## ZnRh2Se4 in Fd-3m
DFT (r2SCAN) results
mass per unit volume: 6.83 g/cc
energy relative to competing phases: 5 meV/atom
cohesive energy per atom: 3.81 eV per atom

## CrNbF6 in P-1
r²SCAN+U results
remark: the magnetic order is undecided
site magnetic moment (max.): 3.12 μB
magnetisation μ0M: 0.00 T
lowest energy among non-FM spin configurations, referenced to FM: -1 meV per magnetic atom

## Li₂MgAl₂Te₅ in C222₁, orthorhombic
DFT (r2SCAN) results
total magnetic moment per atom: 0.00 μB per atom

## Lu₆MnSn₂ in P-62m, hexagonal
DFT (r2SCAN) results
formation energy from the elements: -0.44 eV per atom

## AgMnTeI in Cc, monoclinic
a study of an altermagnet's splitting in HSE06 (with r²SCAN's k-mesh correction) results
remark: from a coarse k-mesh
mean AM spin splitting at the HSE06 level: 0.075 eV

## NaYCl4 in Imma
r²SCAN+rVV10 results
mass per unit volume: 2.62 g/cc
energy relative to competing phases: 22 meV/atom
cohesive energy per atom: 4.29 eV per atom

## NaPd₂H₂ in R-3m, rhombohedral
DFT (r2SCAN) results
volume: 11.7 Å3/atom

## Mg₃Pd in Cmcm, orthorhombic
DFT-PBE results
shear modulus: 18 GPa
Young's modulus of elasticity: 48 GPa